Simulation summary

## β-trisilicon tetranitride, relaxed from P63
PET-OMAD-S (machine-learned potential) results
energy relative to the P63/m phase: 0.00 meV/atom